First-principles data

- Y2RhSi2 (P4/mbm): PBEsol E_f -1.00 eV atom⁻¹
- Mo3Cr4 (I4/mmm): r²SCAN E_f 0.24 eV atom⁻¹
- Cu2PSe4 (I-42m): PBEsol E_f -0.11 eV atom⁻¹
- SrPt2ZnGe (I-4m2): r²SCAN+SOC (remark: doubtful: it includes the strain energy of another functional's geometry) E_f -0.74 eV atom⁻¹
- MoCoNi2Si5 (Imm2): LDA (remark: doubtful: it includes the strain energy of another functional's geometry) E_f -0.40 eV atom⁻¹
- ordered AlP0.4Sb0.6 (I-4m2): LDA (remark: doubtful: it includes the strain energy of another functional's geometry) E_f -0.26 eV atom⁻¹
- In3AsSSe2 (Pmn2_1): SevenNet-l3i5 (machine-learned potential) E_f -0.44 eV atom⁻¹
- ordered ZnSe0.4Te0.6 (Imm2): r²SCAN+D4+SOC (remark: doubtful: it includes the strain energy of another functional's geometry) E_f -0.64 eV atom⁻¹
- Heusler HfPd2Al: PBEsol E_f -0.84 eV atom⁻¹
- ordered Si0.5Ge0.4Sn0.1 (C2): r²SCAN E_f 0.04 eV atom⁻¹
- cobalt metaborate (CoB2O4) (C2/c): TM (remark: not the ground state; doubtful: it includes the strain energy of another functional's geometry) E_f -1.98 eV atom⁻¹
- PtPdNi2Ge4 (Pm): MACE-MPA-0 (machine-learned potential) E_f -0.39 eV atom⁻¹
- Ti2Sn3S4Se6 (Cm): vdW-DF-cx E_f -0.77 eV atom⁻¹
- Rh6Zn5B (Immm): vdW-DF2 (remark: doubtful: it includes the strain energy of another functional's geometry) E_f -0.13 eV atom⁻¹
- BaSrCa4P2Sb2 (I4mm): SevenNet-l3i5 (machine-learned potential) E_f -1.01 eV atom⁻¹
- Sn2Ge4Te3S3 (Pm): LDA (remark: doubtful: it includes the strain energy of another functional's geometry) E_f -0.22 eV atom⁻¹
- SrSnS2F (P4/nmm): PBEsol E_f -1.83 eV atom⁻¹
- Ag2ZnAsSe4 (I-4): r²SCAN E_f -0.22 eV atom⁻¹
- Ca6Sn2NF (Fm-3m): LDA E_f -1.48 eV atom⁻¹
- Ti3MoPt (Cmcm): r²SCAN+rVV10+SOC (remark: doubtful: it includes the strain energy of another functional's geometry) E_f -0.58 eV atom⁻¹
- Mo3MnAl2C2 (P3m1): PET-OMat-S (machine-learned potential) E_f -0.20 eV atom⁻¹
- Cu4Hg2Ge2Te3S5 (Pm): PBEsol E_f -0.19 eV atom⁻¹
- Au9Cu2Ag (Cmmm): HSE06 E_f -0.03 eV atom⁻¹
- Ca6Pd5Ag (Cmmm): SevenNet-0 (machine-learned potential) E_f -0.62 eV atom⁻¹